{"formula": "Si dangling bond backed by two C and one O near the interface of SiO2 on the (001) face of 3C-SiC", "case": "0.8 Å into the 3C-SiC from interface 1, total charge 0, reaction: Si• + H2O → Si-OH + H", "xc": "HISS", "remark": "one path at one site in one model; the bonds that change differ from those named; a higher saddle may be missing; not checked against measurements", "forward activation energy [eV]": 2.59}
{"formula": "an O vacancy near the interface of amorphous Al2O3 on SnO(001)", "case": "2.7 Å into the amorphous Al2O3 from interface 1, total charge 0, reaction: the O vacancy + H2 → 2 H on its cations", "xc": "RPBE", "remark": "one path at one site in one model; not checked against measurements", "forward activation energy [eV]": 0.56}
{"formula": "Ge_2Si≡Ge• near SiO2 on relaxed Si0.25Ge0.75(001)", "case": "0.5 Å into the Si0.25Ge0.75 from interface 2, total charge 0, reaction: Ge• + HF → Ge-F + H", "xc": "HSE", "remark": "one path at one site in one model; the released atom ends up bonded, not free; not checked against measurements", "forward activation energy [eV]": 1.27, "reverse barrier [eV]": 1.37, "EFS − EIS [eV]": -0.10}
{"formula": "V_O near the a-HfO2/a-SiO2 interface, model 2", "case": "5.3 Å into the amorphous SiO2 from interface 1, total charge 0, reaction: Si-Si + a free H atom → Si• + H-Si, or a bridge of H", "xc": "HSE", "remark": "one path at one site in one model; not checked against measurements", "forward activation energy [eV]": 0.11, "reverse barrier [eV]": 1.79, "EFS − EIS [eV]": -1.68}
{"formula": "an N dangling bond (backed by two Si) near the interface of nitrided SiO2 on Si0.75Ge0.25(110) strained to Si", "case": "0.3 Å into the amorphous SiO2 from interface 2, total charge 0, reaction: N-H → bare N + H on a nearby anion", "xc": "RPBE", "remark": "one path at one site in one model; not checked against measurements", "forward activation energy [eV]": 2.16, "reverse barrier [eV]": 0.04, "EFS − EIS [eV]": 2.11}
{"formula": "near-interface Si dangling bond backed by three Si, HfSiO4 on Si(001)", "case": "0.6 Å into the Si from interface 1, the upper (001) face of Si against HfSiO4, total charge +1, reaction: Si-H + H in a bond of the channel → bare Si + H2", "xc": "HISS", "remark": "one path at one site in one model; the H2 is bound to the site; the reactants have a lower arrangement; the same calculation in HSE06 missed its lab check", "forward activation energy [eV]": 0.92, "EFS − EIS [eV]": 0.35}
{"formula": "near-interface O vacancy in SiO2/Si(001)", "case": "0.1 Å into the Si from interface 1, total charge +1, reaction: Si-H-Si → Si-Si + H on a nearby anion", "xc": "r²SCAN", "remark": "one path at one site in one model; more than one step, with one saddle converged; not checked against measurements", "forward activation energy [eV]": 1.39}
{"formula": "dangling bond on a silicon atom with two Si and one O nearest neighbors, in the vicinity of the Al2O3/Si(001) interface", "case": "0.6 Å into the Si from interface 2, the lower (001) face of Si against Al2O3, total charge 0, reaction: Si-F + H2O → Si-OH + HF", "xc": "RPBE", "remark": "one path at one site in one model; an end point may not be fully relaxed; not checked against measurements", "forward activation energy [eV]": 1.83}
{"formula": "O vacancy near the interface of orthorhombic Hf0.5Zr0.5O2(100) on amorphous Al2O3", "case": "0.8 Å into the orthorhombic Hf0.5Zr0.5O2 from interface 1, total charge 0, reaction: the O vacancy + H2 → 2 H on its cations", "xc": "r2SCAN+rVV10", "remark": "one path at one site in one model; the bonds that change differ from those named; the start was held apart, and is no minimum; a carrier stays in the bands, so the reacting atoms have another charge; not checked against measurements", "forward activation energy [eV]": 0.46, "EFS − EIS [eV]": -0.10}
{"formula": "a Si dangling bond (backed by three Si) near the interface of HfO2 on Si(001)", "case": "0.7 Å into the Si from interface 2, the lower (001) face of Si against HfO2, total charge 0, reaction: Si• + HF → Si-F + H", "xc": "r²SCAN", "remark": "one path at one site in one model; the released atom ends up bonded, not free; more than one step, with one saddle converged; the reactants have a lower arrangement; a carrier stays in the bands, so the reacting atoms have another charge; not checked against measurements", "forward activation energy [eV]": 0.14}
{"formula": "threefold-coordinated Ga atom with one dangling bond and three N neighbours, near the interface between SiO2 and the polar faces of GaN", "case": "0.7 Å into the GaN from interface 1, the Ga face, (0001), of GaN against SiO2, total charge 0, reaction: among the atoms of Ga-H + HF, a step that breaks Ga-O and F-H and forms Ga-F and H-H", "xc": "HSE", "remark": "one path at one site in one model; a more direct path may be much lower; the H2 is bound to the site; an end point may not be fully relaxed; the top is that of the reactants' approach, before the bond breaks; the climb out of an intermediate well exceeds this barrier; more than one step, with one saddle converged; not checked against measurements", "forward activation energy [eV]": 0.30}
{"formula": "Ge•(Si₂Ge) dangling bond near the relaxed Si0.5Ge0.5(001)/SiO2 boundary", "case": "1.4 Å into the Si0.5Ge0.5 from interface 1, total charge 0, reaction: Ge• + HF → Ge-F + H", "xc": "RPBE", "remark": "one path at one site in one model; the released atom ends up bonded, not free; not checked against measurements", "forward activation energy [eV]": 1.53, "reverse barrier [eV]": 0.93, "EFS − EIS [eV]": 0.61}